Formula & Case & Theory & Remark & Result \\
\hline
Mn adatom on Ir(110) & - & RPBE & the same calculation in r2SCAN+rVV10 missed its lab check on metal adatoms & adsorption energy from the free atom (negative if bound) -3.975 eV \\
Ru(acac)3* → Ru(acac)2* + acac* on Zn-precovered Ru(0001) (15.7 Zn/nm²) & 1.59 nm² cell, acac: acetylacetonate & rev-vdW-DF2 & DFT didn't follow the whole path & Ru-O distance in the transition state (breaking bond) 2.08 Å; magnitude of the transition state's imaginary frequency (rigid slab) 77 cm-1; net Bader charge on the adsorbate in the transition state -0.69 e; zero-point correction to the forward barrier -0.05 eV \\